Calculated properties

| Formula | Space group | System | Functional | Remark | Result |
|---|---|---|---|---|---|
| a 4-layer stack of MoS2 in AbA BcB AbA BcB stacking | - | sites lettered from the bottom, anions in capitals | HSE06 on r2SCAN+rVV10 geometries | not checked against measurements | mean on-site electrostatic potential of layer 2 with respect to that of layer 1 (layers labeled from the bottom) -42.2 mV; mean on-site electrostatic potential of layer 3 with respect to that of layer 2 (layers labeled from the bottom) 49.8 mV; mean on-site electrostatic potential of layer 4 with respect to that of layer 3 (layers labeled from the bottom) -56.2 mV |
| short-circuited Pt/PbTiO3/Pt heterostructure (tetragonal P4mm film, all layers (001)-oriented) | - | 17 cation planes thick, ending in TiO2, fcc Pt strained to fit the film, abrupt single-domain model, with Nb in place of all the outermost cations at its top interface | r2SCAN+rVV10 | not checked against measurements | Φ_Bn(P↑) − Φ_Bn(P↓), averaged over both interfaces 0.36 eV; energy difference between the two polarisation directions (upward minus downward) -0.67 J/m2; first-order offset voltage applied to the top electrode to make P_up and P_down equally stable 0.36 V |
| polar orthorhombic (Pca21) Hf0.5Zr0.5O2 with Be on 9.38% of the cation sites and compensating vacancies on 4.69% of the O sites | - | stress-free, one quasi-random Zr15Hf14Be3O61 cell | r2SCAN+rVV10 | - | unit-cell volume per cation site 33.21 Å3; mean displacement of the anions along the polar axis from the cubic fluorite positions 0.223 Å |
| H2 adsorbed on Ru(0001) with an H precoverage of 13.8 nm⁻² | - | 1.02 nm² cell | RPBE//rev-vdW-DF2 | the same calculation in rev-vdW-DF2 missed its lab check on clean surfaces; it may split as it lands | change in adsorption energy relative to the clean surface (positive = weaker binding) 0.32 eV |
| amorphous InGaZnO4 | - | In atom (bonded to 6 O; 3.10 Å from the defect) at interstitial H (charge +1; as a hydroxyl; nearest metals Ga at 2.4 Å, Zn at 2.5 Å, In at 2.7 Å, Ga at 2.8 Å and In at 3.1 Å) | LAK on r2SCAN geometries | such values missed their lab check, which had only other elements; a learned potential made the glass | QCC C_Q for In-115 -238 MHz |
| monoclinic (P21/c) ZrO2 with Al on 3.12% of the cation sites and F on 1.56% of the anion sites | - | stress-free, one quasi-random Zr31AlO63F cell | LDA | not checked against measurements | calculated bandgap energy (counting any defect levels) 3.60 eV |
| alpha-aluminum(III) oxide | R-3c, #167 | Al-site Cu, with the pure elements as reservoirs | HSE06 | not checked against measurements | formation energy (E_F = E_g/2) 5.87 eV; defect charge state q (E_F at midgap) -1 e; E_form at the VBM (q = +1) 7.01 eV; E_form at the VBM (q = 0) 7.34 eV; E_form at the VBM (q = -1) 9.93 eV; E_form at the VBM (q = -2) 15.04 eV |
| rock-salt magnesium monoxide | - | Mn at an interstitial site | HSE06 | a lower state may be missing; the guest may have taken a host atom's site; this method missed its lab check | highest thermodynamically stable charge state 4 e |
| a-InGaO (In:Ga = 2:1) | - | 13 non-hydroxyl O atoms (those within 4 Å of the defect) at interstitial H (charge +1; as a hydroxyl; nearest metals Ga at 2.5 Å, Ga at 2.6 Å, In at 2.7 Å, In at 2.8 Å and In at 2.9 Å) | r2SCAN | not checked against measurements; a learned potential made the glass; without the cell's charged background, about 0.2 eV higher per unit of positive charge | mean O 1s ΔBE (initial state, same atoms, defective minus defect-free) 0.04 eV |
| TiN | Fm-3m | in shear on (110) along [001], other stresses relaxed | r2SCAN | - | change in volume when sheared to 1.4% strain 0.0 %; change in volume when sheared to 3.5% strain 0.0 %; change in volume when sheared to 7% strain 0.0 %; change in volume when sheared to 10.5% strain 0.0 %; change in volume when sheared to 14% strain 0.0 %; change in volume when sheared to 17.5% strain 0.1 % |
| the C11b WSi2(110) / 7 atomic planes of N-terminated rock-salt TiN(111) / C11b WSi2(110) junction | - | listed from the bottom up, matched at 3:7:3 surface cells, strained by up to 1%, each crystal's close-packed rows turned from the last one's by 19° then 19° | r2SCAN | an idealized interface | interlayer distance between TiN and the upper WSi2 1.65 Å; min. N-Si interatomic distance, TiN/WSi2 (top interface) 1.82 Å; min. N-W interatomic distance, TiN/WSi2 (top interface) 2.09 Å; min. Ti-Si interatomic distance, TiN/WSi2 (top interface) 2.96 Å; min. Ti-W interatomic distance, TiN/WSi2 (top interface) 2.82 Å |
| polar orthorhombic hafnium(IV) oxide | Pca2_1, #29 | Hf-site C | HSE06 | a charge may not be stable; the host's gap may be too narrow | trap level E_t − E_v (−2/−3) 5.10 eV; trap depth E_c − E_t (−2/−3) 0.98 eV; trap level E_t − E_v (−3/−4) 5.14 eV; trap depth E_c − E_t (−3/−4) 0.93 eV |
| lone iron adatom on the graphene surface | - | - | transition-state theory on r2SCAN+rVV10 | this method missed its lab check on barriers; functionals disagree on its spin; only a scale, as the barrier is under 3 kT | surface-diffusion hop rate per path, lowest-barrier direction, 25 °C 1e+11 s⁻¹; surface-diffusion hop rate per path, lowest-barrier direction, 100 °C 1.9e+11 s⁻¹; surface-diffusion hop rate per path, lowest-barrier direction, 250 °C 3.8e+11 s⁻¹; surface-diffusion hop rate per path, lowest-barrier direction, 400 °C 5.6e+11 s⁻¹ |
| cobalt disilicide (CoSi2) | Fm-3m, #225 | free-standing wire, 1.04 nm across and running along [100],, 36 atoms per repeat, as Co12Si24 | r2SCAN | magnetic here, unlike the bulk, perhaps spuriously | average relaxation-induced bond strain with respect to the ideal as-cut geometry -0.4 %; largest center-to-center distance between atoms across the nanowire 10.1 Å |
| defect complex of an oxygen vacancy and an added sulfur atom near the a-Al2O3/a-InGaZnO4 heterointerface | - | 6.4 Å into the amorphous InGaZnO4 from interface 1 | r2SCAN | one site in one model; the defect moves or rebonds away from this site; a lower structure may be missing; its depth differs with its charge; not checked against measurements | binding energy of S relative to a free S atom (positive if bound), charge state +2 before and after binding 1.65 eV; binding energy E_b referenced to an isolated S atom, positive for a bound state, for the Fermi level at the valence band maximum of amorphous InGaZnO4 1.65 eV; energy gain on capture of a free S atom (positive if bound), Fermi level at the centre of the a-InGaZnO4 gap 1.65 eV |
| Si(110), with one H on each top Si atom | - | reaction SiH4 → SiH3* + H* (opening one of the surface's Si-Si bonds), 1.25 nm² cell | optB88-vdW//r2SCAN+rVV10 | r2SCAN+rVV10 missed its lab check on barriers | activation energy E_a referenced to the adsorbed state 2.62 eV; E_TS − E(separated reactants) 2.41 eV |